monoclinic Cd1 Pb4 Te5 (C2/m, No. 12)
functional: PBEsol
remark: doubtful: it relaxed to a cell whose proportions differ from the given one's by over 8%
direction-averaged hole mass mh (harmonic mean): 0.179 mₑ
arithmetic mean of the Voigt and Reuss shear moduli: 19.73 GPa
polycrystalline Young's modulus (Hill): 51.90 GPa
C11: 71.32 GPa
C12: 32.54 GPa

monoclinic Br4 Cr1 Li1 (P2/m, No. 10)
functional: rVV10
direction-averaged hole mass mh (harmonic mean): 1.373 mₑ
arithmetic mean of the Voigt and Reuss shear moduli: 12.39 GPa
polycrystalline Young's modulus (Hill): 31.35 GPa
largest single-site spin moment (m_max): 2.888 μ_B
isotropic Poisson ratio (VRH): 0.265

In4AlP2As3 (Cm)
functional: rMS-RPBEl
direction-averaged hole mass mh (harmonic mean): 0.129 mₑ

rhombohedral Hf2 S3 Se3 Zr1 (R3, No. 146)
functional: rev-vdW-DF2
direction-averaged hole mass mh (harmonic mean): 0.287 mₑ

orthorhombic scandium niobate (Cmmm, No. 65)
functional: PBEsol
direction-averaged hole mass mh (harmonic mean): 2.072 mₑ
highest zone-center phonon frequency of the computed cell: 794.8 cm⁻¹

monoclinic Mg1 Se1 Te3 Zn3 (Cm, No. 8)
functional: BEEF-vdW
direction-averaged hole mass mh (harmonic mean): 0.274 mₑ

rhombohedral platinum disulfide (R-3m, No. 166), atomically thin sheet, 2 layers
functional: rev-vdW-DF2
direction-averaged hole mass mh (harmonic mean): 0.866 mₑ

orthorhombic mercury selenide (Pnma, No. 62), atomically thin sheet, 3 layers
functional: rVV10
direction-averaged hole mass mh (harmonic mean): 0.114 mₑ